transition-state theory on r2SCAN+rVV10 predicts that the reaction Ge2H6(g) → GeH3* + GeH3* (dissociative adsorption) at two bonded surface atoms (bare Si and bare Si) on Si(110) surface with its remaining dangling bonds terminated by H (1.25 nm² surface cell) (remark: this method missed its lab check on barriers) has a log10 k_ads→TS (k in s⁻¹) at 800 °C of 10.9 and a log10 k_ads→TS (k in s⁻¹) at 1000 °C of 11.2.